DFT results

PBEsol gives Na2PtTe2 in Cmc2_1 a mean electron effective mass of 0.45 electron masses.

r²SCAN predicts that the (010) Ba3Sr2Pt surface in Immm (12.3 Å film) has a surface energy of 0.35 J/m².

HSE06 gives ScHf2Rh4Zn in R-3m a density of states within about 0.2 eV of the Fermi level of 0.433 states/eV per atom.

PET-OMat-S (machine-learned potential) gives Zr substituting for Au in L12 AuCu3 in Pm-3m (1 in 8) a substitution energy of 0.29 eV.

r²SCAN predicts that BaSnO3 (barium metastannate) in R-3 has a lattice constant a of 5.690 Å and a lattice constant c of 17.31 Å.

r²SCAN predicts that the (010) Hf2ZnSi surface in P2_1/m (9.2 Å film) has a work function of 4.02 eV.

r²SCAN gives Cu10Sn5Te13I2 in P1 (far pair) (remark: doubtful: the average over energy may be far from the value at the Fermi level itself, and can even change the other way) a density of states within about 0.4 eV of the Fermi level of 0.307 states/eV per atom.

LDA gives V_In^{0} (site 1 of 2) in In3Al2N5 in R-3m (40-atom cell, from the pure elements) (remark: doubtful: it includes the strain energy of another functional's geometry) a formation energy of 4.26 eV.

r2SCAN+D3(BJ) gives Hf2ZrSSe3Te2 in Cm a volume of 26.9 Å³ per atom.

r²SCAN predicts that Au_Mg in MgCdSSe in P4/mmm (1 in 8) has a density of states within about 0.4 eV of the Fermi level of 0.100 states/eV per atom.

r²SCAN predicts that the (11-20) PdNiF6 surface in R-3 (9.8 Å film) has a net magnetic moment of 0.25 μB per atom.

PBEsol gives a (001) film of ErTiGe (about 8 Å thick) a density of states within about 0.2 eV of the Fermi level of 3.111 states/eV per atom, a spin polarisation near the Fermi level of -68.59 % and a largest spin moment on one atom of 2.490 μB.

HISS predicts that Hg_In in In4Ga3AlSe8 in P-42m (1 in 8) has a density of states within about 0.4 eV of the Fermi level of 0.148 states/eV per atom.

DD-PBE0 predicts that V_O^{0} (site 5 of 7) in MgZn6O7 in R3m (42-atom cell) has a calculated widest gap near the Fermi level of 2.700 eV and a calculated gap between filled and empty levels of 2.700 eV.

MACE-MPA-0 (machine-learned potential) predicts that a neutral As vacancy (next to 3 Al and 1 In) in InAl3P2As2 in P3m1 (72-atom cell, from the pure elements) has a formation energy of 2.97 eV.

HSE06 gives ZnTiF6 (zinc fluorotitanate) in R-3 (remark: doubtful: it includes the strain energy of another functional's geometry) a formation energy of -3.20 eV per atom.

r2SCAN+rVV10 predicts that Co_Ir in Y4IrIn in F-43m (1 in 4) has a density of states within about 0.4 eV of the Fermi level of 0.772 states/eV per atom.

HSE06 predicts that CaLa13Zr2 in Amm2 (close pair) (remark: doubtful: it includes the strain energy of another functional's geometry) has an interaction energy of the pair (negative for attraction) of -0.202 eV.

MS-PBEl gives NbWS4 in Cm a density of states within about 0.4 eV of the Fermi level of 0.353 states/eV per atom.

r²SCAN gives the (10-11) ScInO surface in R-3m (11.8 Å film) (remark: doubtful) a density of states within about 0.2 eV of the Fermi level of 0.246 states/eV per atom.

r²SCAN gives a neutral H interstitial in MoGa3 in P42/mnm (32-atom cell, Ga-rich) a formation energy of 0.21 eV.

PBEsol+DMFT gives FeSi2 (iron disilicide) in P4/mmm a largest lasting moment of a d shell in the paramagnet of 0.202 μB and a largest instantaneous moment of a d shell of 1.573 μB.

HSE06 predicts that the (110) BaSr3S4 surface in P4/mmm (12.2 Å film) has a calculated smallest direct gap of 3.298 eV.

r²SCAN gives the (100) PdIn surface in C2/m (17.7 Å film) a work function of 4.23 eV.

r²SCAN gives In4NPAs2 in Pm a lattice constant a of 6.682 Å, a lattice constant b of 4.064 Å and a lattice constant c of 7.091 Å.

PBEsol predicts that the (101) surface of Mg8Bi in I4/mmm (12.1 Å film) has a density of states within about 0.2 eV of the Fermi level of 0.491 states/eV per atom.

r2SCAN+rVV10 predicts that the (10-10) ScZn2 surface in P6_3/mmc (4.5 Å film) has a work function of 3.66 eV.

r²SCAN gives the (010) surface of HfSb2 in Pnnm (3.7 Å film) a mean distance to the nearest neighbour of 2.858 Å, a distance between the film's outermost nuclei of 2.941 Å and a shortest distance between two atoms of 2.766 Å.

PBEsol predicts that V_C^{0} (site 2 of 3) in Si5C3 in P3m1 (32-atom cell) has a density of states within about 0.4 eV of the Fermi level of 0.112 states/eV per atom.

MACE-MPA-0 (machine-learned potential) predicts that Au_Zn in cubic antiperovskite Fe3ZnC (1 in 8) has a substitution energy of 0.46 eV.

HSE06 predicts that the (110) Hf4CN3 surface in P4/mmm (9.1 Å film) has a calculated band gap of 0.00 eV.

HSE06 predicts that Mo_Hg in stannite Cu2HgSnTe4 (1 in 4) has a calculated gap between filled and empty levels of 0.000 eV and a largest spin moment on one atom of 1.687 μB.